Simulation summary

Mo diffusion along the coincidence interface of Ir(111) with O-terminated α-quartz SiO2(0001), matched at 13:4 surface cells, rotated by 13.9°, SiO2 strained by -0.4% and -0.4%; DFT-PBEsol (remark: the same calculation in r2SCAN missed its lab check; an idealized interface; metastable, as the host can rebuild around the defect); migration energy of the Mo interstitial or interstitialcy along [-101] 1.54 eV; migration energy of the Mo interstitial or interstitialcy along [1-21] 1.54 eV